{"compound": "CH2CH(CH2)O* → CH2CHCH2* + O* on Rh(100)", "method": "rev-vdW-DF2", "C-O bond length in the transition state (breaking bond) [Å]": 1.99, "imaginary frequency of the transition state (magnitude, rigid slab) [1/cm]": 437, "q_Bader(ads) at the TS [e]": -0.67, "zero-point energy correction to the forward activation energy [eV]": -0.07}
{"compound": "CHC(O)CC(O)O* → CHC(O)CCO* + O* on Ir(100)", "method": "rev-vdW-DF2", "C-O bond length in the transition state (breaking bond) [Å]": 2.54, "imaginary frequency of the transition state (magnitude, rigid slab) [1/cm]": 64, "q_Bader(ads) at the TS [e]": -1.22, "zero-point energy correction to the forward activation energy [eV]": -0.05}
{"compound": "HCHO* → CH2* + O* on Ru(0001) with 1.9 chd per nm²", "system": "1.59 nm² cell, chd: 1,3-cyclohexadiene", "method": "rev-vdW-DF2", "C-O bond length in the transition state (breaking bond) [Å]": 1.82, "imaginary frequency of the transition state (magnitude, rigid slab) [1/cm]": 584, "q_Bader(ads) at the TS [e]": -0.91, "zero-point energy correction to the forward activation energy [eV]": -0.10}
{"compound": "HCOOH* → HCO* + OH* on (CH3)3CN/Mo(110) ((CH3)3CN precoverage = 2.9 nm⁻²)", "system": "surface cell area 1.75 nm²", "method": "rev-vdW-DF2", "C-O bond length in the transition state (breaking bond) [Å]": 1.74, "imaginary frequency of the transition state (magnitude, rigid slab) [1/cm]": 350, "q_Bader(ads) at the TS [e]": -1.19, "zero-point energy correction to the forward activation energy [eV]": -0.07}